Computed values

- Nb5C4N [I4/m, No. 87]: r2SCAN calculated band-gap energy 0.00 eV
- In3Ta2S4 [R-3m]: vdW-DF3-opt2 density ρ 7.16 g/cm3, signed distance to the hull of all other phases (positive above) 1 meV atom⁻¹, density of states at the Fermi level 0.33 per eV per atom
- cubic Ag2MoO4: r2SCAN electronic part of the relative permittivity at the r²SCAN level 4.81
- Ta6Ni16Ga4Ge3 [I4/mmm, No. 139], C at an interstitial site (C_i): r2SCAN binding energy Eb of one inserted C atom 2.01 eV, volume occupied by a single inserted C atom 1.2 Å^3, difference in total cell magnetic moment (with minus without one interstitial C atom) 0.00 Bohr magnetons
- cubic Cu2S: r2SCAN magnetic moment 0.00 μ_B/atom
- GdTiTaO6 [Pnc2, No. 30]: r2SCAN shear modulus 81 GPa, Young's modulus of elasticity 210 GPa
- PtGe3O8 (201) surface [C2/m, No. 12]: r2SCAN γ_surf 1.40 J/m2
- Mn4Se3Br2 [P-3m1, No. 164]: r2SCAN+rVV10 density ρ 4.72 g/cm3, signed distance to the hull of all other phases (positive above) 168 meV atom⁻¹, cohesive energy (E_coh) 3.63 eV per atom
- In4AsP3 [Pmn21, No. 31]: r2SCAN+rVV10 density ρ 4.99 g/cm3, signed distance to the hull of all other phases (positive above) 7 meV atom⁻¹, cohesive energy (E_coh) 3.38 eV per atom
- CsSe4S5 [P-1, No. 2]: PBEsol ΔEf -0.18 eV per atom
- Fe4AlSi3 [Im-3m, No. 229]: r2SCAN volume 10.4 Å^3/atom
- Nb5GaGe3 [P63/mcm, No. 193], O at an interstitial site (O_i): r2SCAN binding energy Eb of one inserted O atom 0.90 eV, volume occupied by a single inserted O atom 10.2 Å^3, difference in total cell magnetic moment (with minus without one interstitial O atom) 0.00 Bohr magnetons
- Sr2ZnO3 [Immm, No. 71]: the study of doping limits (r2SCAN, against HSE06's band edges) VBM-referenced Fermi energy at the hole-doping limit 0.38 eV, n-type Fermi-level limit below EC 0.02 eV
- wolframite InTaO4 [P2/c, No. 13]: r2SCAN density ρ 8.22 g/cm3, signed distance to the hull of all other phases (positive above) -59 meV atom⁻¹, cohesive energy (E_coh) 6.22 eV per atom
- KCa13Sb7 [P4/nmm, No. 129]: HSE06 calculated smallest direct band-gap energy Eg,dir 0.47 eV
- Sc3InO2 [Pmmn, No. 59]: r2SCAN volume 18.0 Å^3/atom
- Dy2CF2 [R-3m, No. 166]: r2SCAN+rVV10 particle elongation (Gibbs–Wulff construction) 1, equilibrium crystal shape (ECS) flatness 6.94, area fraction of the dominant facet family in the Wulff shape 77 %, mean specific surface energy of the Wulff polyhedron 0.39 J/m2, nanoparticle formation energy (size 5 nm) -2.597 eV per atom, equilibrium crystal shape (ECS) sphericity Ψ 0.53
- TlAsO2 [Ama2, No. 40]: r2SCAN ΔEf -1.09 eV per atom
- SnGeO4 [P21/c, No. 14]: r2SCAN bulk elastic modulus 222 GPa
- Zn4ReN5 [Cc, No. 9]: HSE06 volume 12.4 Å^3/atom
- MgAlHf2N4 (100) surface [P4/mmm, No. 123]: r2SCAN γ_surf 1.40 J/m2
- Ti2BN (01-18) surface [R-3m, No. 166]: r2SCAN γ_surf 2.08 J/m2
- Zr6TaIn3C6Bi2 [P-3m1, No. 164], face: (0 1 7): a learned potential, on slabs that it relaxed and DFT didn't mean surface energy γ of the equilibrium morphology (slabs relaxed by ML force field, not by DFT) 0.59 J/m2, relative area of the predominant {hkl} family on the equilibrium crystal shape (ECS), from MLIP-optimized slabs without DFT reoptimization 71 %, flatness of the equilibrium crystal shape from slabs relaxed with a machine-learning potential rather than DFT 5.29, equilibrium morphology elongation (slabs optimised with an ML potential, not with DFT) 1, sphericity Ψ of the Wulff construction from slabs optimized with a machine-learned interatomic potential and not with DFT 0.58, area fraction of {017} facets in the Wulff shape (MLIP-relaxed slabs, no DFT relaxation) 24 %
- Al8V7O24(PO4) [P1, No. 1]: HSE06 density ρ 3.46 g/cm3, signed distance to the hull of all other phases (positive above) 89 meV atom⁻¹